Calculations on hydrogen atom transfer from adsorbed AlH(N(CH3)2) to the W(110) surface leaving adsorbed Al(N(CH3)2) with optB88-vdW//rev-vdW-DF2 (remark: this method puts whole depositions too far uphill) yield a ΔE_rxn (species adsorbed separately) of -0.13 eV.
With RPBE//rev-vdW-DF2, we obtain for the dissociation step *Al(CH3)I → *AlI + *CH3 on the Al-terminated (001) facet of theta-phase CuAl2 (remark: this method puts whole depositions too far uphill) a ΔE_rxn (species adsorbed separately) of 0.26 eV.
With RPBE//rev-vdW-DF2, we obtain for the reaction TaCp2* → Ta(Cp)* + (Cp)* on Si-terminated TaSi2(10-12) (remark: this method puts whole depositions too far uphill) a ΔE_rxn (species adsorbed separately) of -1.29 eV.
With HSE06-D3(BJ)//r2SCAN+rVV10, we obtain for the reaction O-H* + (O)2Ti(OiPr)2* → (O)3Ti(OiPr)* + iPrOH (later ligand exchange; following O-H* + Ti(OiPr)4 → O-Ti(OiPr)3* + iPrOH and then O-H* + O-Ti(OiPr)3* → (O)2Ti(OiPr)2* + iPrOH; the grafted Ti is bonded to two O of the surface) on hydroxylated anatase TiO2(001) with 4.7×10¹⁴ cm⁻² terminal OH groups (1.28 nm² supercell) (remark: not checked against measurements) an energy change of reaction to the separated products at the most favorable site identified of 1.09 eV.